[DFT (PBE)] tetragonal MnFe2CoNi8 [P4/mmm, tetragonal]: formation energy = -0.08 eV/atom
[DFT (PBEsol)] monoclinic NaMgGaO3 [C2/c, monoclinic] (remark: without LO-TO splitting): highest zone-center phonon = 737 cm-1
[PET-OMAD-S (machine-learned potential)] rhombohedral ordered ZnS0.8Se0.2 [R3m, rhombohedral]: bulk modulus = 72 GPa
[HSE06@PBE] matlockite-type SrFCl [P4/nmm, tetragonal], +2.4% (001) biaxial strain, out-of-plane dimension fixed: theoretical smallest direct gap = 7.369 eV
[DFT (PBEsol)] hexagonal ordered NbGe0.5Sn0.5 [P-6m2, hexagonal]: density of states within about 0.2 eV of the Fermi level = 0.872 states/eV per atom
[r2SCAN meta-GGA] cubic TiSiO4 [F-43m, cubic], at 4 gigapascals: electron effective mass = 3.49 m_e
[DFT (PBE)] CaCuO2 [P4/mmm], -3% biaxial strain in the (100) plane: volume = 11.7 Å³/atom
[DFT (PBEsol)] hexagonal CoTaS4 [P-6m2, hexagonal], at 0.5 gigapascals: density of states within about 0.2 eV of the Fermi level = 0.726 states/eV per atom
[rev-vdW-DF2] trigonal Ge2Si3C3Sn2 [P3m1, trigonal], (0001)-plane biaxial strain: +1%: volume = 16.9 Å³/atom
[DFT (PBEsol)] GaSBr, sheet: lowest optical phonon at the zone centre (negative if imaginary) = 45.75 cm⁻¹
[DFT (PBE)] ScPb2NbO6 [Pmm2] (remark: without LO-TO splitting): highest zone-center phonon = 747 cm-1
[DFT (PBEsol)] InSc5Al2N8 [I-4m2]: theoretical band gap = 2.33 eV
[vdW-DF-C09] orthorhombic BaPbSn2O6 [Amm2, orthorhombic], (001)-plane biaxial strain: -1.6%: volume = 14.0 Å³/atom
[PET-OMAD-S (machine-learned potential)] orthorhombic ordered Pt5TlAs0.5P0.5 [Pmmm, orthorhombic]: formation energy = -0.19 eV/atom
[PBEsol+SOC] orthorhombic ordered Ta0.25Nb0.75C [Cmmm, orthorhombic], (001)-plane biaxial strain: +2%: theoretical band gap = 0.00 eV
[HSE06@PBE] monoclinic ordered W0.5Mo0.5O2 [Cm, monoclinic]: theoretical band gap = 1.59 eV